r2SCAN meta-GGA gives Cs$_2$VOF$_5$ (space group I4mm) an EFG V$_{zz}$ (Cs) of -3.14 ×10²¹ V/m², a η of the EFG at Cs of 0.39, a magnitude of the Cs quadrupole coupling constant of 0.260 MHz, a highest NQR transition frequency for Cs of 0.055 MHz, an EFG V$_{zz}$ (V) of -9.29 ×10²¹ V/m² and a η of the EFG at V of 0.00.

r2SCAN meta-GGA gives Zn$_2$In$_2$Ga$_3$ (space group C2/m) an EFG V$_{zz}$ (Zn) of -2.82 ×10²¹ V/m², a η of the EFG at Zn of 0.29, a magnitude of the Zn quadrupole coupling constant of 8.31 MHz, a highest NQR transition frequency for Zn of 2.45 MHz, an EFG V$_{zz}$ (In) of -6.91 ×10²¹ V/m² and a η of the EFG at In of 0.59.